Computed values

| compound | case | functional | remark | isotropic hyperfine parameter a for ²⁷Al [MHz] | axial hyperfine coupling constant b of ²⁷Al with A∥ = a + 2b [MHz] |
|---|---|---|---|---|---|
| alpha-Al2O3 | complex of a vacancy on the Al sublattice and a H interstitial, charge -1, spin 1/2, about C1 symmetry, nucleus: Al with 6 O at 1.75 to 2.08 Å, 1.94 Å from the atom with the most spin | HSE06 | the isotropic part lacks core polarization | -15.1 | 1.20 |